5-layer stack of BN in Ab Ca Ab Bc Ca stacking, sites labeled bottom to top, uppercase for anions and lowercase for cations by rev-vdW-DF2 (remark: not checked against measurements) => VB edge position relative to E_vac on the upper side -5.669 eV, conduction-band minimum (CBM) measured from the upper-surface vacuum level -1.598 eV
a parallel bilayer of MoS2 in AbA BcB stacking, at -2% biaxial strain, sites lettered from the bottom, anions in capitals by r2SCAN+rVV10 (remark: not checked against measurements) => VB edge position at Γ relative to E_vac on the upper side -5.892 eV, VBM weight on layer 1 from the bottom 47 %, VBM weight on layer 2 from the bottom 53 %, vacuum-aligned CBM at fractional position 0.53 along Γ→K (top-side vacuum reference) -4.305 eV, layer-projected weight of the conduction band minimum (CBM) on layer 1 from the bottom 58 %, layer-projected weight of the conduction band minimum (CBM) on layer 2 from the bottom 42 %
a bilayer of α-In2Se3 (fourfold side down) on α-In2Se3 (fourfold side up) in AcBbA BcCaB stacking, under a vertical pressure of 4 GPa, sites lettered from the bottom, anions in capitals by optB86b-vdW (remark: not checked against measurements; a layer's own planes slip at some shifts, so it may keep its form only by symmetry) => VB edge position relative to E_vac on the upper side -6.521 eV, conduction-band minimum (CBM) measured from the upper-surface vacuum level -6.000 eV
2D SnS (monolayer, SnS prototype), with -2% strain applied along armchair at constant zigzag lattice parameter, initialized polar and then relaxed by r2SCAN+rVV10 (remark: not checked against measurements) => VB edge position at Γ relative to E_vac on the upper side -4.863 eV, E_CBM at Γ w.r.t. the vacuum above the top surface -3.058 eV
AlS monolayer of the GaSe structure type on a polar single-layer α-In₂Se₃ substrate, 2×2 on √3×√3 cells, rotated by 30°, the polar layer strained to fit, the polar layer's dipole away from GaSe-type AlS, which lies on its sixfold side by HSE06 on r2SCAN+rVV10 geometries (remark: not checked against measurements) => valence band maximum relative to the vacuum above (at 0.62 of the way from M to K in the supercell's folded zone) -6.637 eV, VBM weight on layer 1 from the bottom 13 %, VBM weight on layer 2 from the bottom 87 %, E_CBM at the supercell Γ point with the upper vacuum level set to zero -5.469 eV, layer-projected weight of the conduction band minimum (CBM) on layer 1 from the bottom 98 %, layer-projected weight of the conduction band minimum (CBM) on layer 2 from the bottom 2 %
bilayer SnS₂ stacked AbC AcB with one layer rotated in plane by 180°, sites labeled bottom to top, uppercase for anions and lowercase for cations by r2SCAN+rVV10 (remark: not checked against measurements) => VBM energy at 0.32 of the Γ→M path referenced to the vacuum level above -7.083 eV, VBM weight on layer 1 from the bottom 55 %, VBM weight on layer 2 from the bottom 45 %, energy of the conduction band bottom at M with the top-side vacuum level set to zero -5.255 eV, layer-projected weight of the conduction band minimum (CBM) on layer 1 from the bottom 39 %, layer-projected weight of the conduction band minimum (CBM) on layer 2 from the bottom 61 %
a parallel bilayer of MoSe2 in AbA BcB stacking, at -2% biaxial strain, sites lettered from the bottom, anions in capitals by LDA (remark: not checked against measurements) => VB edge position relative to E_vac on the upper side -5.485 eV, conduction-band minimum (CBM) measured from the upper-surface vacuum level -4.263 eV
monolayer of GeS isostructural with SnS, with -4% biaxial strain applied, after relaxing an initially polar structure by r2SCAN+rVV10 (remark: not checked against measurements) => valence band maximum relative to the vacuum above (at 0.78 of the way from Γ to X) -5.119 eV, E_CBM at Γ w.r.t. the vacuum above the top surface -3.644 eV
bilayer of WSSe (Se-W-S from the bottom) on MoSSe (S-Mo-Se from the bottom) in AbA BcB stacking, stacking sequence read from the bottom up, capital letters denote anions, lattice-matched by strain by HSE06 on r2SCAN+rVV10 geometries (remark: not checked against measurements) => VB edge position at Γ relative to E_vac on the upper side -6.131 eV, VBM weight on layer 1 from the bottom 27 %, VBM weight on layer 2 from the bottom 73 %, E_C(K) − E_vac,top -4.385 eV, layer-projected weight of the conduction band minimum (CBM) on layer 1 from the bottom 100 %, layer-projected weight of the conduction band minimum (CBM) on layer 2 from the bottom 0.00 %
3R-stacked bilayer WSe₂ (AbA BcB), compressed along the stacking direction at 8 GPa, stacking written bottom first, anions in caps by optB86b-vdW (remark: not checked against measurements) => VB edge position relative to E_vac on the upper side -4.817 eV, conduction-band minimum (CBM) measured from the upper-surface vacuum level -3.878 eV
AbA-BcB-stacked parallel H-MoTe₂ bilayer, ε_xx = ε_yy = +1%, atomic planes listed from the bottom, A/B/C for anions and a/b/c for cations by rev-vdW-DF2 (remark: not checked against measurements) => VB edge position relative to E_vac on the upper side -5.016 eV, conduction-band minimum (CBM) measured from the upper-surface vacuum level -4.132 eV
a parallel bilayer of boron phosphide on MoS2 in AbA Bc stacking, sites lettered from the bottom, anions in capitals, strained to a common lattice by LDA (remark: not checked against measurements) => VB edge position relative to E_vac on the upper side -5.303 eV, conduction-band minimum (CBM) measured from the upper-surface vacuum level -4.611 eV
a stack of WSe2, MoSe2 and WSe2 (bottom to top) in AbA BcB CaC stacking, sites lettered from the bottom, anions in capitals, strained to a common lattice by optB86b-vdW (remark: not checked against measurements) => VB edge position relative to E_vac on the upper side -5.204 eV, conduction-band minimum (CBM) measured from the upper-surface vacuum level -4.093 eV
bilayer PtSe₂ stacked AbC AcB with one layer rotated in plane by 180°, ε_xx = ε_yy = +2%, atomic planes listed from the bottom, A/B/C for anions and a/b/c for cations by HSE06 on r2SCAN+rVV10 geometries (remark: not checked against measurements) => vacuum-aligned VBM (upper-side vacuum as zero, at 0.21 of the Γ-to-K path) -5.508 eV, VBM weight on layer 1 from the bottom 52 %, VBM weight on layer 2 from the bottom 48 %, conduction band minimum (CBM) relative to the top-side vacuum level, at 0.50 of the way from Γ to M -4.457 eV, layer-projected weight of the conduction band minimum (CBM) on layer 1 from the bottom 46 %, layer-projected weight of the conduction band minimum (CBM) on layer 2 from the bottom 55 %
parallel bilayer of H-WTe2 on H-MoTe2 in AbA CaC stacking, stacking sequence read from the bottom up, capital letters denote anions, lattice-matched by strain by rev-vdW-DF2 with spin-orbit coupling (remark: not checked against measurements) => absolute K-point VBM position (referenced to the vacuum above) -4.649 eV, VBM weight on layer 1 from the bottom 0.00 %, VBM weight on layer 2 from the bottom 100 %, vacuum-aligned CBM at fractional position 0.60 along Γ→K (top-side vacuum reference) -3.902 eV, layer-projected weight of the conduction band minimum (CBM) on layer 1 from the bottom 48 %, layer-projected weight of the conduction band minimum (CBM) on layer 2 from the bottom 52 %
ML HfS₂ atop polar ML CuInP₂S₆, cells: √3×√3 on 1×1, rotation: 30°, strained to fit: polar layer, its dipole: toward HfS₂, its contact side: with Cu by r2SCAN+rVV10 (remark: not checked against measurements) => valence band maximum relative to the vacuum above (at K in the supercell's folded zone) -6.149 eV, VBM weight on layer 1 from the bottom 100 %, VBM weight on layer 2 from the bottom 0.00 %, conduction band minimum relative to the vacuum above (at M in the supercell's folded zone) -5.122 eV, layer-projected weight of the conduction band minimum (CBM) on layer 1 from the bottom 2 %, layer-projected weight of the conduction band minimum (CBM) on layer 2 from the bottom 98 %